Calculated properties

| Crystal | Space group | System | Functional | Result |
|---|---|---|---|---|
| orthorhombic intermetallic Pt3Li3ZnSn | Pmm2, no. 25 | - | LDA | volume 14.4 Å³ per atom |
| orthorhombic FeSbO4 | Cmmm, no. 65 | neutral Va_O defect (next to 2 Fe and 1 Sb), 24-atom cell | r2SCAN0 | calculated widest gap near the Fermi level 3.824 eV; calculated gap between filled and empty levels 3.824 eV; net spin moment of the cell 0.000 μB; largest spin moment on one atom 4.325 μB |
| MgSiO3 | - | (001)-oriented slab, about 7 Å thick, with Se for the outermost O | vdW-DF-C09 | electron affinity 4.02 eV |
| rhombohedral yttrium indium nitride (YInN2) | R-3m, no. 166 | (11-20) slab, 6.9 Å film | PBE | mean distance to the nearest neighbour 2.220 Å; distance between the film's outermost nuclei 5.158 Å; shortest distance between two atoms 2.180 Å |